DFT results

Q: What does MACE-MPA-0 (machine-learned potential) give for CaYPt2Ga (Imm2) (remark: without LO-TO splitting)?
A: The highest zone-center phonon is 201 cm⁻¹.

Q: What does optB88-vdW give for YZrGe (P4/nmm) (remark: doubtful: it includes the strain energy of another functional's geometry)?
A: The formation energy is -0.72 eV per atom.

Task: estimate the N12-SX result for Nb2Au (No. 140).
Answer: density of states within about 0.2 eV of the Fermi level 0.550 states/eV per atom

Q: What does HSE06+D3 give for CCl3F3Si (No. 12) (pressurized to 3 GPa)?
A: The longest distance from F to its first shell of neighbours is 1.353 Å and the change in volume is -19.59 %.